Calculated properties

Formula, Symmetry, Case, Functional, Remark, Result, measured
GaAlSc4N6, #12, -, SevenNet-l3i5 (machine-learned potential), -, shear modulus (Hill average) 92.92 GPa; Young's modulus (Hill average) 241.2 GPa; Poisson's ratio (Hill average) 0.298; longitudinal speed of sound in a polycrystal 8.320 km/s; transverse speed of sound in a polycrystal 4.466 km/s; elastic Debye temperature 673.5 K, -
Li6AsPO8, #195, -, GGA-PBEsol, -, mean electron effective mass 0.62 electron masses, -
InSe, -, "isolated sheet, strained +1% along both in-plane axes", GGA-PBE, -, electron affinity 4.61 eV, -
AlHf4N3, #194, -, PET-MAD-S 1.6 (machine-learned potential), -, lowest optical phonon at the zone centre (negative if imaginary) 39.75 cm⁻¹, -
HgCuKI4, #16, -, GGA-PBE, -, density 4.006 g/cm³; mean distance to the nearest neighbour 2.799 Å; lattice constant a 6.371 Å; lattice constant b 6.416 Å; lattice constant c 8.224 Å; mean distance from the K site to its 4 nearest neighbours 3.455 Å, -
Ca2ZnGe3H2, Pm, -0.8% biaxial strain in the (100) plane, GGA-PBE, -, "density of states within about 0.2 eV of the Fermi level 0.030 states/eV per atom; energy relative to the unstrained cell 1.235 meV/atom; mean in-plane stress, positive in tension -1.195 GPa", -
In3Ag12Au, #47, +0.8% uniaxial deformation along [010], LAK, -, density of states within about 0.4 eV of the Fermi level 0.274 states/eV per atom, -
beta′-RuTa, -, (001)-plane biaxial strain: -1%, GGA-PBE, -, strain normal to the (001) plane 1.326 %, -
Mg2Cu4S3Se3, P3m1, -, BLYP, -, calculated band gap 0.00 eV, -
Ti4NiP, P4/mcc, +1.5% biaxial strain in the (100) plane, GGA-PBEsol, doubtful, strain normal to the (100) plane -1.577 %, -
AuF, #225, -, GGA-PBEsol, -, density of states within about 0.2 eV of the Fermi level 0.823 states/eV per atom; mean Fermi velocity 2.635 10⁵ m/s, -
Ta2S5, #65, -, r²SCAN, -, formation energy -0.78 eV per atom, -
GaS, -, "isolated sheet, constrained to the GaSe lattice", HSE06@PBE, -, calculated band gap 2.06 eV, -
AlCuCs2Cl6, #225, -, GGA-PBE, -, density 3.666 g/cm³; mean distance to the nearest neighbour 2.655 Å; lattice constant a 10.10 Å; mean distance from the Cl site to its 2 nearest neighbours 2.526 Å, -
NbLuO4, #115, at a pressure of 8 GPa, r²SCAN, -, hole mass (harmonic mean over directions) 1.441 m_e, -
NiAs-type CrTe, #194, spins antiparallel between neighbouring (0001) planes, DFT-LDA, -, net magnetic moment 0.00 μB per atom, CrTe (P63/mmc): saturation moment per atom = 1.2 μB